r2SCAN gives the (112) surface of CaAg2Si2 in I4/mmm a vacuum work function of 4.23 eV. PBEsol predicts that the HfAu(110) surface in P4/nmm has a vacuum work function of 4.47 eV.